Task: estimate the r²SCAN+rVV10 result for BaFeAl3 (Pm-3m).
Answer: DOS within ~0.4 eV of EF 0.363 states/eV per atom

Q: What does MACE-MPA-0 (machine-learned potential) give for a (110)-oriented surface of tetragonal HfAuAg (No. 123) (7.5 Å slab)?
A: The surface energy per unit area is 1.13 J m⁻².

Q: What does PET-OMAD-S (machine-learned potential) give for monoclinic GaAlSTe2 (No. 9)?
A: The VRH shear modulus G is 17.25 GPa, the VRH Young's modulus is 41.69 GPa, the maximum zone-centre vibrational frequency of the computational cell is 452.4 cm⁻¹, the VRH Poisson's ratio is 0.208, the longitudinal sound velocity vl (polycrystalline) is 3.209 km/s and the shear sound speed (polycrystalline) is 1.948 km/s.

Q: What does DFT-HSE06 give for a (11-20)-oriented surface of trigonal In2Ga2P3As (No. 156) (8.0 Å slab)?
A: The ionization potential is 5.71 eV.

Q: What does vdW-DF-C09 give for a (100) film of CaY2Zn2 (~12 Å thick, indexed on the ordered crystal's axes)?
A: The DOS within ~0.2 eV of EF is 1.121 states/eV per atom.

Task: estimate the PET-MAD-S 1.6 (machine-learned potential) result for orthorhombic In3Se2 (No. 43).
Answer: V/N 26.3 Å³ per atom

Task: estimate the PET-OMat-S (machine-learned potential) result for the (10-10) surface of FeB4 (P63/mmc) (9.9 Å film).
Answer: surface energy per unit area 2.15 J m⁻²

Q: What does PET-MAD-S 1.6+D3(BJ) (machine-learned potential) give for monoclinic InGa2Te2Se (No. 8)?
A: The V/N is 30.2 Å³ per atom.

Task: estimate the TASK result for a neutral Se-on-Pt antisite (site 2 of 2) in trigonal SnPt4Se10 (No. 164) (45-atom host supercell).
Answer: DOS within ~0.4 eV of EF 0.110 states/eV per atom

Q: What does DFT-HSE06 give for a neutral Ni-on-Sn antisite (site 2 of 2) in orthorhombic Ni3Ag3Sn2 (No. 25) (relative to the pure elements, supercell of 32 atoms) (remark: doubtful: it includes the strain energy of another functional's geometry)?
A: The energy of formation is 1.54 eV.

In experiments on bulk PdCu3 (Fm-3m), the band gap is 0 eV (a metal, no gap).
Task: estimate the TM result for a (100)-oriented surface of tetragonal PdCu3 (No. 139) (9.2 Å slab).
Answer: calculated bandgap energy 0.00 eV

Task: estimate the DFT (LDA) result for tetragonal Ca4BiTe2I (No. 139).
Answer: hole effective mass (harmonic mean over directions) 0.356 mₑ

Task: estimate the DFT-HSE06 result for a (101)-oriented surface of tetragonal CuSO4 (No. 112) (7.9 Å slab).
Answer: maximum local spin moment 0.741 μB

Q: What does DFT-HSE06 give for monoclinic ZrCu7Al5 (No. 8)?
A: The DOS within ~0.4 eV of EF is 0.230 states/eV per atom.

Task: estimate the DFT-PBEsol result for a (101)-oriented surface of tetragonal YNbO4 (14.0 Å slab).
Answer: surface energy per unit area 1.11 J m⁻²

Q: What does MS0 give for a H dopant on an O site in corundum-type Ti2O3 (dopant: H, 4.17%) (remark: doubtful: the average over energy may be far from the value at the Fermi level itself, and can even change the other way)?
A: The DOS within ~0.4 eV of EF is 0.361 states/eV per atom.

Task: estimate the PET-OMat-S (machine-learned potential) result for ZrMo3C2N2 (C2/m).
Answer: lowest zone-centre optic mode frequency (negative when imaginary) 131.2 cm⁻¹

Q: What does DFT (LDA) give for a Bi dopant on a Hf site in monoclinic HfGeO4 (No. 15) (1 in every 4 substituted) (remark: doubtful)?
A: The cell spin magnetic moment is 0.244 μB and the maximum local spin moment is 0.047 μB.

Q: What does SCAN+rVV10 give for tetragonal CsMg4PAs2 (No. 123)?
A: The calculated largest gap near EF is 1.565 eV and the calculated energy gap between occupied and unoccupied states is 1.565 eV.

Task: estimate the SCAN+rVV10 result for the (001) surface of SrSnF6 (Fm-3m) (8.7 Å film).
Answer: ionization potential 9.68 eV

Q: What does DFT-r2SCAN give for a Mn dopant on a Cr site in trigonal RbMgCrF6 (No. 149) (1 in every 6 substituted)?
A: The cell spin magnetic moment is 19 μB and the maximum local spin moment is 3.421 μB.

Q: What does HSE06+D3(BJ) give for a Cl dopant on a Se site (site 3 of 3) in trigonal TaPtSSe3 (No. 156) (1 in every 12 substituted)?
A: The substitutional energy is 0.58 eV.

Q: What does DFT-PBEsol give for a Cd dopant on an In site (site 1 of 5) in monoclinic In5Al2NP6 (No. 8) (dopant: Cd, 20%)?
A: The calculated largest gap near EF is 0.695 eV and the calculated energy gap between occupied and unoccupied states is 0.000 eV.

Task: estimate the N12-SX result for a (10-10)-oriented surface of trigonal Pb2CdTe3 (No. 164) (11.6 Å slab).
Answer: ionization potential 4.86 eV